## low-density amorphous InGaZnO₄ (5.24 g/cm³), Ga atom (bonded to 4 O at 1.83 to 1.86 Å), quenched sample no. 2, free of defects
r2SCAN results
remark: such values missed their lab check; a learned potential made the glass
C_Q(⁷¹Ga): 12.5 MHz
electric-field-gradient (EFG) asymmetry η: 0.54